[DD-PBE0 on HSE06 geometries] C-type Y2O3, F–vacancy defect pair (F_O–V_O), charge 0, spin 1/2, about C1 symmetry, nucleus: Y with 5 O at 2.27 to 2.32 Å, 4.05 Å from the atom with the most spin (remark: hardly checked against measurements for such a metal; the orbital term is left out, and may be large; the isotropic part lacks core polarization): ⁸⁹Y isotropic hyperfine coupling constant = -42.4 MHz, Y-89 axial HFCC b (A∥ = a_iso + 2b) = -2.44 MHz